| crystal | system | functional | remark | change in centroid energy of an atom's O K-edge absorption on introducing the defect, average of 16 sites [eV] | O K-edge XAS center-of-mass shift relative to the same atom with no defect (bottom of the range over 16 sites) [eV] | defect-induced shift of the O K-edge XAS centroid for the same atom (highest of 16 sites) [eV] | 1σ scatter of the O K-edge XAS center-of-gravity shift over 16 sites [eV] | change in centroid energy of an atom's O K-edge absorption on introducing the defect, averaged over the 3 sites with a first coordination shell of 1 Ga and 1 Zn [eV] | change in centroid energy of an atom's O K-edge absorption on introducing the defect, averaged over the 3 sites with a first coordination shell of 2 In and 1 Zn [eV] |
|---|---|---|---|---|---|---|---|---|---|
| reduced-density amorphous InGaZnO4 (ρ = 5.24 g cm⁻³) | hydroxyl's O at interstitial H (charge +1) | r2SCAN with half a core hole | such values missed their lab check; a learned potential made the glass; some sites aren't minima in HSE06; some sites include a lasting rearrangement of the glass | 1.29 | 0.87 | 1.73 | 0.21 | 1.21 | 1.24 |